Computed values

Compound, Space group, System, Functional, Result
CoAg, "R-3m, No. 166", at 12 GPa, DFT-PBE, a-axis lattice constant 2.655 angstrom; lattice parameter c 13.24 angstrom; D_calc 10.28 g/cm^3; average nearest-neighbor distance 2.655 angstrom; shortest Ag–neighbor distance in the first coordination shell 2.655 angstrom; largest Ag–ligand distance in the first coordination shell 2.687 angstrom
SnGeSi2O8, "Pmmm, No. 47", +1.6% uniaxial strain along [010], DFT-PBEsol, a-axis lattice constant 2.853 angstrom; b-axis length 6.364 angstrom; lattice parameter c 6.289 angstrom; D_calc 5.460 g/cm^3; average nearest-neighbor distance 1.847 angstrom; shortest O–neighbor distance in the first coordination shell 1.809 angstrom